AM05 gives PtTe5 (space group Cmmm) (remark: doubtful: it includes the strain energy of another functional's geometry) a formation energy of -0.15 eV per atom.
WC predicts that tetragonal manganese iron gallium nitride Mn$_2$FeGaN (space group P4/mmm) (remark: doubtful: it includes the strain energy of another functional's geometry) has a formation energy of -0.31 eV per atom.